{"compound": "low-cristobalite SiO2(101) (single-silanol coverage: 4.9 nm⁻²)", "system": "band of the torsion of OH bonded to Si (mixed with the bend of OH bonded to Si and Ta; torsion of OH bonded to Ta; the lower in wavenumber of 2 such; 2 modes per cell) at the reacting site before the step Ta-O-H* + HfCl4 → Ta-O-HfCl3* + HCl (earlier: TaCl5 binds at O-H and loses Cl as HCl, then H2O replaces the grafted group's Cl with OH, releasing HCl (four times)), supercell cross-section 1.6 nm²", "method": "r2SCAN+rVV10", "remark": "less sure, as it couples to atoms that were held", "contribution of the assigned motion to the band [%]": 42}